Computed values

crystal	space group	system	functional	result
As2 Ba1 Ge2	P4<sub>2</sub>mc	at 300 K	r2SCAN+rVV10	wavenumber below which vibrational modes carry 50% of the heat current 27 cm^-1; wavenumber below which vibrational modes carry 90% of the heat current 82 cm^-1
Lu2Si2O7	C2/m	-	r²SCAN	specific heat at constant volume at 298 K 0.361 J/g·K